Compound & Symmetry & Method & Remark & Average DOS within approximately ±0.2 eV of the Fermi level [states/eV per atom] \\
\hline
BaPbH$_6$ & R$\bar{3}$m & PBEsol & doubtful & 0.034 \\